Computed values

We ran RS-DDH on a Na substitutional on Ca in cubic CaGa$_2$O$_4$ in Fd-3m (1 in every 4 substituted) and found that its theoretical widest gap in the density of states around E$_F$ is 3.661 eV, its theoretical gap between the highest occupied and lowest unoccupied levels is 0.000 eV, its net spin magnetization integrated over the cell is 1 μB and its maximum site-projected spin moment is 0.249 μB.
We ran r2SCAN+D3(BJ)-ATM on a neutral As-on-N antisite defect (next to 1 Al and 3 Ga) in monoclinic Ga$_3$AlN$_2$As$_2$ in Pm (32-atom supercell, referenced to the pure elements) (remark: doubtful: it includes the strain energy of another functional's geometry) and found that its ΔE$_f$ is -0.5 eV.